tetragonal Ni₂NpGe₂ (space group P4/mmm), uniaxial strain ε = +1.5% along [001] by DFT-PBEsol (remark: doubtful) -> applied uniaxial stress (σ > 0 for tension) 0.577 GPa
Pd2CuSn4 (space group R-3m), +3% biaxial strain in the (11-20) plane by GAM -> V/N 22.9 Å3/atom
orthorhombic GaY (space group Cmcm), uniaxial strain ε = +1% along [100] by DFT (LDA) -> D(E) averaged from about 0.2 eV below to about 0.2 eV above E_F 0.840 states/eV per atom, average Fermi velocity 2.927 10⁵ m/s
tetragonal lutetium pyrogermanate by DFT-r2SCAN -> formation enthalpy -2.82 eV atom⁻¹
tetragonal ordered CdSe₀.₂Te₀.₈ (space group I-4) by PBEsol+D3 -> harmonic average of the effective mass of holes over crystal directions 0.157 mₑ
beta-lead(II) oxide (space group Pbcm), +3.6% biaxial (100) strain at constant perpendicular cell length by DD-RSH-CAM -> calculated E_g 3.40 eV; vs measured: unstrained PbO (orthorhombic, Pbcm): band gap = 2.67 eV (300 K, indirect)
tetragonal Cu₆SbVTe₈ (space group P-4m2) by DFT-r2SCAN -> formation enthalpy -0.13 eV atom⁻¹
tetragonal PtLa₂O₄ (space group I4/mmm) by DFT-r2SCAN -> D(E) averaged from about 0.2 eV below to about 0.2 eV above E_F 0.162 states/eV per atom